Simulation summary

| compound | space group | case | theory | result | expt. |
|---|---|---|---|---|---|
| trigonal Mg32Nb15O72Ta | #143 | - | r²SCAN | density 4.51 g cm⁻³; decomposition energy ΔE_d (compound minus competing phases) 0 meV per atom; cohesive energy 6.04 eV/atom | - |
| orthorhombic Au2Bi3Na3 | #63 | - | r²SCAN | density 8.24 g cm⁻³; decomposition energy ΔE_d (compound minus competing phases) 37 meV per atom; cohesive energy 2.43 eV/atom; DOS at the Fermi level 0.40 per eV per atom | - |
| triclinic Br48Er7Na24Sc | #2 | - | r2SCAN+rVV10 | density 4.13 g cm⁻³; decomposition energy ΔE_d (compound minus competing phases) 8 meV per atom | - |
| monoclinic ZrO2 | P21/c | no spin | r²SCAN | density 5.78 g cm⁻³; cohesive energy 7.53 eV/atom | ZrO2 (baddeleyite, P21/c): density = 5.82 g/cm³ (measured specific gravity, natural mineral); ZrO2 (monoclinic, P21/c): cohesive energy = 7.562 eV per atom (0 K) |